First-principles data

Calculations on M'-LuTaO4 in P2/c (-2.4% biaxial strain in the (100) plane) with r2SCAN yield a theoretical minimum direct band gap of 4.790 eV.

Calculations on InGa6P7 in Imm2 (+2.4% biaxial strain in the (001) plane, other dimensions held) with PBEsol yield a theoretical minimum direct band gap of 1.124 eV.

With r2SCAN, we obtain for Ga<sub>3</sub>PO<sub>7</sub> in R3m (lattice parameters set to Al<sub>3</sub>PO<sub>7</sub> values) a theoretical minimum direct band gap of 5.169 eV.

Calculations on Cs2BaMg2S4 in C2/m with HSE06 yield a theoretical minimum direct band gap of 3.496 eV.